## Be2FeO8P2 in P-3, element: Fe
r2SCAN+U+V (U and V by linear response) results
largest moment of an atom by r2SCAN+U+V: 3.59 μB

## AgF3Pd in Imma, element: Pd
r2SCAN+U+V (U and V by linear response) results
largest moment of an atom by r2SCAN+U+V: 1.45 μB

## CrI6Mn2 in P21/c, element: Cr
r2SCAN+U+V (U and V by linear response) results
largest moment of an atom by r2SCAN+U+V: 4.69 μB

## MnPd2F6 in R3, element: Pd
r2SCAN+U+V (U and V by linear response) results
largest moment of an atom by r2SCAN+U+V: 4.24 μB

## CrF6KNi in F-43m, element: Ni
r2SCAN+U+V (U and V by linear response) results
largest moment of an atom by r2SCAN+U+V: 2.45 μB

## chromous fluoride (CrF2) in P21/c, element: Cr
r2SCAN+U+V (U and V by linear response) results
largest moment of an atom by r2SCAN+U+V: 3.16 μB

## perovskite RbMnF3 in Pm-3m, element: Mn
r2SCAN+U+V (U and V by linear response) results
largest moment of an atom by r2SCAN+U+V: 4.28 μB

## RbPdCrF6 in F-43m, element: Pd
r2SCAN+U+V (U and V by linear response) results
largest moment of an atom by r2SCAN+U+V: 2.48 μB